DFT results

Task: estimate the revPBE result for LaMnAu2 [P4/mmm] (+2% biaxial strain in the (001) plane).
Answer: density of states within about 0.2 eV of the Fermi level 0.707 states/eV per atom, mean Fermi velocity 4.125 10⁵ m/s, spin polarisation near the Fermi level -33.07 % and largest spin moment on one atom 3.934 μB

Task: estimate the DFT-PBE result for AuBiIn [F-43m].
Answer: density of states within about 0.2 eV of the Fermi level 0.598 states/eV per atom

Q: What does DFT (LDA) give for ordered Sn0.25Ge0.75 [P3m1] (+1.5% biaxial strain parallel to (11-20))?
A: The density of states within about 0.2 eV of the Fermi level is 0.100 states/eV per atom, the energy relative to the unstrained cell is 4.365 meV/atom and the mean in-plane stress, positive in tension is 1.947 GPa.

Q: What does DFT (r2SCAN) give for VTaS5 [Pm] (under an applied pressure of 6 GPa)?
A: The density of states within about 0.2 eV of the Fermi level is 0.338 states/eV per atom.

Task: estimate the rSCAN result for TiNb2O6 [P-3m1].
Answer: density of states within about 0.2 eV of the Fermi level 0.928 states/eV per atom, spin polarisation near the Fermi level 7.89 % and largest spin moment on one atom 0.680 μB

Task: estimate the DFT-PBE result for CuGa2 [Fm-3m].
Answer: density of states within about 0.2 eV of the Fermi level 0.324 states/eV per atom and mean Fermi velocity 12.14 10⁵ m/s

Q: What does DFT-PBE give for Ni2RuMo3Si3 [P3m1] (-0.5% biaxial strain parallel to (0001))?
A: The density of states within about 0.2 eV of the Fermi level is 0.323 states/eV per atom, the energy relative to the unstrained cell is 0.848 meV/atom and the mean in-plane stress, positive in tension is -1.600 GPa.

Q: What does rev-vdW-DF2 give for Ge2VSbTe5 [P3m1] (+0.8% biaxial strain parallel to (0001))?
A: The density of states within about 0.2 eV of the Fermi level is 0.441 states/eV per atom, the spin polarisation near the Fermi level is 89.61 %, the largest spin moment on one atom is 2.113 μB, the energy relative to the unstrained cell is 0.836 meV/atom and the mean in-plane stress, positive in tension is 0.646 GPa.

Q: What does DFT (LDA) give for MoTaSe4 [P-6m2]?
A: The density of states within about 0.2 eV of the Fermi level is 0.441 states/eV per atom.

Q: What does DFT-PBE give for Nb2Se3 [P21/m] (uniaxial strain ε = +1.2% along [100])?
A: The density of states within about 0.2 eV of the Fermi level is 0.485 states/eV per atom, the energy relative to the unstrained cell is 0.711 meV/atom and the uniaxial stress, positive in tension is 0.917 GPa.

Q: What does WC give for PdCoPtMn [P4mm] (remark: not the ground state)?
A: The density of states within about 0.2 eV of the Fermi level is 0.848 states/eV per atom, the mean Fermi velocity is 3.203 10⁵ m/s, the spin polarisation near the Fermi level is -59.55 % and the largest spin moment on one atom is 3.650 μB.

Q: What does optB88-vdW give for AuCo3 [Pm-3m] (+4.5% [111] uniaxial strain, lateral dimensions fixed)?
A: The density of states within about 0.2 eV of the Fermi level is 1.094 states/eV per atom, the mean Fermi velocity is 3.189 10⁵ m/s, the spin polarisation near the Fermi level is -74.34 % and the largest spin moment on one atom is 1.686 μB.

Task: estimate the rSCAN result for CsCl-type RuSi [Pm-3m].
Answer: density of states within about 0.2 eV of the Fermi level 0.115 states/eV per atom

Q: What does rev-vdW-DF2 give for VBaO2S [Pmm2] (uniaxial strain ε = +1.5% along [010])?
A: The density of states within about 0.2 eV of the Fermi level is 0.437 states/eV per atom, the spin polarisation near the Fermi level is 77.30 % and the largest spin moment on one atom is 0.733 μB.

Q: What does DFT-PBE give for Ge3Sn2C3 [P3m1]?
A: The density of states within about 0.2 eV of the Fermi level is 0.313 states/eV per atom.

Q: What does DFT-PBEsol give for ThZn2 [P6/mmm] (+3.6% shear strain between [1-100] and [11-20])?
A: The density of states within about 0.2 eV of the Fermi level is 0.981 states/eV per atom, the mean Fermi velocity is 3.645 10⁵ m/s, the energy relative to the unstrained cell is 4.463 meV/atom and the shear stress is 1.958 GPa.

Q: What does DFT (LDA) give for Ni5Sc [P6/mmm]?
A: The density of states within about 0.2 eV of the Fermi level is 1.308 states/eV per atom and the largest spin moment on one atom is 0.001 μB.

Task: estimate the DFT-PBEsol result for InTiScC [P-6m2] (shear strain of +5.4% between the [0001] and [11-20] directions).
Answer: density of states within about 0.2 eV of the Fermi level 0.612 states/eV per atom, energy relative to the unstrained cell 8.152 meV/atom and shear stress 2.682 GPa

Q: What does DFT (LDA) give for NbZrPb2O6 [P4/mmm] (under an applied pressure of 10 GPa)?
A: The density of states within about 0.2 eV of the Fermi level is 0.336 states/eV per atom.

Q: What does r²SCAN+rVV10 give for PdPtTe2S2 [Pm]?
A: The density of states within about 0.2 eV of the Fermi level is 0.141 states/eV per atom.

Task: estimate the GFN1-xTB (tight binding) result for Si2CGe [Pmn21] (shear strain of +3.6% between the [001] and [010] directions).
Answer: density of states within about 0.2 eV of the Fermi level 0.059 states/eV per atom, energy relative to the unstrained cell 6.053 meV/atom and shear stress 3.328 GPa

Task: estimate the rVV10 result for PtWS4 [P2/m] (under an applied pressure of 1 GPa).
Answer: density of states within about 0.2 eV of the Fermi level 0.484 states/eV per atom

Q: What does DFT (r2SCAN) give for SnNi4Hf [F-43m]?
A: The density of states within about 0.2 eV of the Fermi level is 0.794 states/eV per atom.

Task: estimate the LAK result for theta-TaN.
Answer: density of states within about 0.2 eV of the Fermi level 0.023 states/eV per atom

Task: estimate the DFT-PBEsol result for NbBiBa2O6 [P4/mmm] (under an applied pressure of 6 GPa) (remark: doubtful).
Answer: density of states within about 0.2 eV of the Fermi level 0.137 states/eV per atom

Q: What does DFT-PBE give for Ta2PbSiGe4 [P-42m] (-1% biaxial strain in the (001) plane)?
A: The density of states within about 0.2 eV of the Fermi level is 0.683 states/eV per atom, the energy relative to the unstrained cell is 0.743 meV/atom and the mean in-plane stress, positive in tension is -0.423 GPa.

Task: estimate the DFT-PBEsol result for GaSi2 [P-3m1] (cell parameters taken from GaAl2).
Answer: density of states within about 0.2 eV of the Fermi level 0.424 states/eV per atom

Q: What does DFT-PBE give for Ni2CuSn [F-43m] (at 4 GPa)?
A: The density of states within about 0.2 eV of the Fermi level is 0.557 states/eV per atom and the mean Fermi velocity is 6.151 10⁵ m/s.

Task: estimate the DFT (LDA) result for Ir3ZrB2 [P6/mmm].
Answer: density of states within about 0.2 eV of the Fermi level 0.385 states/eV per atom

Task: estimate the revTPSS result for ReTaS2Se2 [R3m].
Answer: density of states within about 0.2 eV of the Fermi level 0.656 states/eV per atom

Q: What does LAK give for Co3PtSi4 [R3]?
A: The density of states within about 0.2 eV of the Fermi level is 0.431 states/eV per atom.

Q: What does rSCAN give for BiIn2Ni6Sb [Pmm2] (+0.5% biaxial strain parallel to (100))?
A: The density of states within about 0.2 eV of the Fermi level is 0.557 states/eV per atom.